First-principles data

With HSE06 (relaxed in HSE06), we obtain for self-trapped holes (a peroxide at charge +2) in amorphous Ga-Zn oxide (Ga:Zn = 2:1) (Fermi level at the conduction band minimum, against the perfect film) (remark: a learned potential made the glass; not checked against measurements, and a related check on crystals missed) a site-to-site scatter (1σ) in formation energy at the VBM, charge +2 of 0.31 eV and a site-to-site scatter (1σ) in formation energy at the VBM, charge +1 of 0.20 eV.
With HSE06 (relaxed in HSE06), we obtain for self-trapped holes (a peroxide at charge +2) in amorphous Ga-Zn oxide (Ga:Zn = 1:1) (Fermi level at the conduction band minimum, against the perfect film) (remark: a learned potential made the glass; not checked against measurements, and a related check on crystals missed) a site-to-site scatter (1σ) in formation energy at the VBM, charge +2 of 0.48 eV and a site-to-site scatter (1σ) in formation energy at the VBM, charge +1 of 0.27 eV.